Computed values

crystal; symmetry; system; functional; distance between Ce and its nearest neighbor O in the +2 charge state [Å]; Ce dopant offset from the lattice site at q = +2 [Å]; distance between Ce and its nearest neighbor O in the 0 charge state [Å]; Ce dopant offset from the lattice site at q = 0 [Å]; distance between Ce and its nearest neighbor O in the -2 charge state [Å]; Ce dopant offset from the lattice site at q = -2 [Å]
WO3; P21/c; Ce on W's site; r2SCAN; 2.07; 0.09; 2.06; 0.14; 2.08; 0.08